Calculated properties

compound	symmetry	system	theory	remark	result
Si3N4	-	recoiling N atom, β-Si3N4 structure, on a threefold axis, bonded to 3 Si, 182-atom cell at 0 K, kicked about 3° off the line of one of its bonds, away from that neighbour, 58° from pointing at a bonded neighbour, 92° from the c axis, on a line that passes 1.2 Å from the N atom 2.5 Å ahead, one trajectory after a recoil of 17.2 eV	r²SCAN	not checked against measurements	highest potential energy of any trajectory frame, referenced to the ideal crystal 14.62 eV
magnesium oxide (MgO)	Fm-3m, cubic	Mg recoil, primary knock-on atom with 6 bonds to O, given 61.6 eV of kinetic energy along [0.39 -0.47 -1], 32° from head-on with a bonded neighbor, aimed 1.1 Å wide of the O atom 1.8 Å ahead, one 184-atom simulation at 0 K	PBEsol on r2SCAN geometries	not checked against measurements	highest potential energy of any trajectory frame, referenced to the ideal crystal 42.46 eV
alumina (Al2O3)	-	Al recoil, corundum-type, 6-fold O coordination, 190-atom cell, T = 0 K, single 56.3 eV recoil event along [1 -0.81 -0.19 -0.49], 39° from the vector to a bonded neighbor, aimed to pass 0.7 Å from the Al atom 3.1 Å ahead	r2SCAN molecular dynamics	-	E_pot(t = 36.41 fs) − E_pot(perfect crystal) 29.91 eV; E_pot(t = 55.72 fs) − E_pot(perfect crystal) 34.83 eV; E_pot(t = 80.71 fs) − E_pot(perfect crystal) 33.04 eV; E_pot(t = 121.38 fs) − E_pot(perfect crystal) 25.55 eV; E_pot(t = 182.13 fs) − E_pot(perfect crystal) 24.10 eV; E_pot(t = 273.12 fs) − E_pot(perfect crystal) 19.80 eV
SiC	P63mc	recoiling C atom, 4H polytype, on one of the polytype's inequivalent sites, bonded to 4 Si, 192-atom cell at 0 K, kicked along [0.59 -1 0.41 -0.04], 34° from pointing at a bonded neighbour, on a line that passes 0.4 Å from the C atom 3.0 Å ahead, one trajectory after a recoil of 29.7 eV	r2SCAN molecular dynamics	-	E_pot(t = 272.57 fs) − E_pot(perfect crystal) 17.54 eV
silicon (Si)	Fd-3m, cubic	Si recoil, primary knock-on atom with 4 bonds to Si, given 17.2 eV of kinetic energy along [1 0.31 -0.38], 56° from head-on with a bonded neighbor, aimed 0.2 Å wide of the Si atom 4.5 Å ahead, one 144-atom simulation at 0 K	r2SCAN molecular dynamics	-	E_pot(t = 4.17 fs) − E_pot(perfect crystal) 1.13 eV; E_pot(t = 5.24 fs) − E_pot(perfect crystal) 1.66 eV; E_pot(t = 7.44 fs) − E_pot(perfect crystal) 2.76 eV; E_pot(t = 10.91 fs) − E_pot(perfect crystal) 4.10 eV; E_pot(t = 17.07 fs) − E_pot(perfect crystal) 5.13 eV; E_pot(t = 25.06 fs) − E_pot(perfect crystal) 7.56 eV
aluminum nitride (AlN)	P63mc, hexagonal	Al recoil, wurtzite structure, bonded to 4 N, 192-atom cell at 0 K, kicked along [0.78 0.11 -0.89 -1], 52° from pointing at a bonded neighbour, on a line that passes 1.0 Å from the Al atom 4.2 Å ahead, one trajectory after a recoil of 42.8 eV	r2SCAN molecular dynamics	-	E_pot(t = 3.22 fs) − E_pot(perfect crystal) 2.87 eV; E_pot(t = 5.17 fs) − E_pot(perfect crystal) 5.79 eV; E_pot(t = 7.2 fs) − E_pot(perfect crystal) 8.09 eV; E_pot(t = 10.77 fs) − E_pot(perfect crystal) 11.37 eV; E_pot(t = 16.22 fs) − E_pot(perfect crystal) 14.14 eV; E_pot(t = 24.41 fs) − E_pot(perfect crystal) 24.38 eV
SiGe	F-43m, cubic	Ge recoil, primary knock-on atom with 4 bonds to Si, given 18.8 eV of kinetic energy along [0.17 -1 0.01], 48° from head-on with a bonded neighbor, aimed 1.6 Å wide of the Si atom 4.3 Å ahead, one 144-atom simulation at 0 K	r²SCAN	not checked against measurements	highest potential energy of any trajectory frame, referenced to the ideal crystal 15.21 eV